Computed values

Task: estimate the r2SCAN result for Sr2ScNbO6 (No. 12).
Answer: first-neighbor distance r(Nb–O) 1.99 Å, first-neighbor distance r(Sc–O) 2.09 Å and first-neighbor distance r(Sr–O) 2.52 Å

Q: What does r2SCAN give for orthorhombic lithium copper vanadate?
A: The first-neighbor distance r(V–O) is 1.67 Å, the first-neighbor distance r(Cu–O) is 1.96 Å and the first-neighbor distance r(Li–O) is 2.08 Å.

Q: What does r2SCAN+rVV10 give for In4Se3S (No. 186)?
A: The first-neighbor distance r(In–S) is 2.55 Å and the first-neighbor distance r(In–Se) is 2.63 Å.

Task: estimate the r2SCAN+U result for MgMnB2O5 (No. 2).
Answer: first-neighbor distance r(B–O) 1.35 Å, first-neighbor distance r(Mg–O) 2.02 Å and first-neighbor distance r(Mn–O) 2.05 Å

Q: What does r2SCAN+rVV10 give for MgAs2Te4 (No. 166)?
A: The first-neighbor distance r(As–Te) is 2.82 Å and the first-neighbor distance r(Mg–Te) is 2.93 Å.

Q: What does r2SCAN give for Ag3RhF6 (No. 12)?
A: The first-neighbor distance r(Rh–F) is 1.98 Å and the first-neighbor distance r(Ag–F) is 2.29 Å.

Task: estimate the r2SCAN result for scandium orthotantalate (No. 14).
Answer: first-neighbor distance r(Ta–O) 1.95 Å and first-neighbor distance r(Sc–O) 2.09 Å

Q: What does r2SCAN give for Gd3(BO3)S3 (No. 2)?
A: The first-neighbor distance r(B–O) is 1.37 Å, the first-neighbor distance r(Gd–O) is 2.27 Å and the first-neighbor distance r(Gd–S) is 2.76 Å.

Q: What does r2SCAN give for Sr6Mg7H26 (No. 12)?
A: The first-neighbor distance r(Mg–H) is 1.87 Å and the first-neighbor distance r(Sr–H) is 2.43 Å.

Q: What does r2SCAN give for kalsilite KAlSiO4 (No. 159)?
A: The first-neighbor distance r(Si–O) is 1.62 Å, the first-neighbor distance r(Al–O) is 1.74 Å and the first-neighbor distance r(K–O) is 2.93 Å.

Task: estimate the r2SCAN result for CoGaV3Se8 (No. 160).
Answer: first-neighbor distance r(Co–Se) 2.40 Å, first-neighbor distance r(Ga–Se) 2.40 Å and first-neighbor distance r(V–Se) 2.40 Å

Q: What does r2SCAN+U give for YMnTeO6 (No. 15)?
A: The first-neighbor distance r(Te–O) is 1.89 Å, the first-neighbor distance r(Mn–O) is 1.94 Å and the first-neighbor distance r(Y–O) is 2.26 Å.

Task: estimate the r2SCAN result for CaMgNiH4 (No. 198).
Answer: first-neighbor distance r(Ni–H) 1.56 Å, first-neighbor distance r(Mg–H) 2.10 Å and first-neighbor distance r(Ca–H) 2.45 Å

Task: estimate the r2SCAN+U result for CoTiF6 (No. 148).
Answer: first-neighbor distance r(Ti–F) 1.88 Å and first-neighbor distance r(Co–F) 2.03 Å

Task: estimate the r2SCAN+U result for La2CoAlO6 (No. 148).
Answer: first-neighbor distance r(Al–O) 1.90 Å, first-neighbor distance r(Co–O) 1.92 Å and first-neighbor distance r(La–O) 2.49 Å

Q: What does r2SCAN give for SrLaCuO4 (I4mm)?
A: The first-neighbor distance r(Cu–O) is 1.92 Å, the first-neighbor distance r(La–O) is 2.37 Å and the first-neighbor distance r(Sr–O) is 2.46 Å.

Task: estimate the r2SCAN+rVV10 result for SrCa2P2 (No. 164).
Answer: first-neighbor distance r(Ca–P) 2.83 Å and first-neighbor distance r(Sr–P) 3.26 Å

Task: estimate the r2SCAN result for CuCdF4 (I4/mcm).
Answer: first-neighbor distance r(Cu–F) 1.90 Å and first-neighbor distance r(Cd–F) 2.32 Å

Q: What does r2SCAN+rVV10 give for AgBiSnS4 (No. 74)?
A: The first-neighbor distance r(Ag–S) is 2.53 Å, the first-neighbor distance r(Sn–S) is 2.54 Å and the first-neighbor distance r(Bi–S) is 2.79 Å.

Q: What does r2SCAN give for Hg-1201 (No. 123)?
A: The first-neighbor distance r(Cu–O) is 1.94 Å, the first-neighbor distance r(Hg–O) is 1.98 Å and the first-neighbor distance r(Ba–O) is 2.71 Å.

Q: What does r2SCAN give for YPd3S4 (No. 223)?
A: The first-neighbor distance r(Pd–S) is 2.36 Å and the first-neighbor distance r(Y–S) is 2.89 Å.

Q: What does r2SCAN+U give for LiMnVO4 (No. 63)?
A: The first-neighbor distance r(V–O) is 1.69 Å, the first-neighbor distance r(Li–O) is 1.94 Å and the first-neighbor distance r(Mn–O) is 2.13 Å.

Task: estimate the r2SCAN result for Na4IrO4 (No. 87).
Answer: first-neighbor distance r(Ir–O) 1.91 Å and first-neighbor distance r(Na–O) 2.27 Å

Q: What does r2SCAN+rVV10 give for rock-salt sodium bromide (No. 225)?
A: The first-neighbor distance r(Na–Br) is 2.95 Å.

Task: estimate the r2SCAN result for Ca2Al(SO4)2ClF2·4H2O (No. 87).
Answer: first-neighbor distance r(H–O) 0.98 Å, first-neighbor distance r(S–O) 1.48 Å, first-neighbor distance r(Al–F) 1.75 Å, first-neighbor distance r(Ca–F) 2.22 Å and first-neighbor distance r(Ca–Cl) 2.66 Å

Task: estimate the r2SCAN+U result for MgFeP2O7 (P-1).
Answer: first-neighbor distance r(P–O) 1.51 Å, first-neighbor distance r(Fe–O) 1.98 Å and first-neighbor distance r(Mg–O) 2.04 Å

Q: What does r2SCAN give for Cu2HgGeTeS3 (Cm)?
A: The first-neighbor distance r(Ge–S) is 2.27 Å, the first-neighbor distance r(Cu–S) is 2.29 Å, the first-neighbor distance r(Ge–Te) is 2.57 Å and the first-neighbor distance r(Hg–S) is 2.57 Å.

Task: estimate the r2SCAN+U result for VO(SeO3) (P21/c).
Answer: first-neighbor distance r(V–O) 1.61 Å and first-neighbor distance r(Se–O) 1.69 Å

Task: estimate the r2SCAN result for Cs3YF6 (I4/mmm).
Answer: first-neighbor distance r(Y–F) 2.15 Å and first-neighbor distance r(Cs–F) 2.85 Å

Task: estimate the r2SCAN+rVV10 result for Mg3Si4O10(OH)2 (P-1).
Answer: first-neighbor distance r(H–O) 0.96 Å, first-neighbor distance r(Si–O) 1.62 Å and first-neighbor distance r(Mg–O) 2.05 Å

Task: estimate the r2SCAN+U result for Ca6Co3ScO12 (No. 5).
Answer: first-neighbor distance r(Co–O) 1.90 Å, first-neighbor distance r(Sc–O) 2.10 Å and first-neighbor distance r(Ca–O) 2.32 Å

Q: What does r2SCAN give for La2WN4 (No. 70)?
A: The first-neighbor distance r(W–N) is 1.87 Å and the first-neighbor distance r(La–N) is 2.48 Å.